Calculated properties

tetragonal FeNiCu₂ [I4̄m2] | LAK (remark: doubtful: it includes the strain energy of another functional's geometry) | E_f 0.1 eV per atom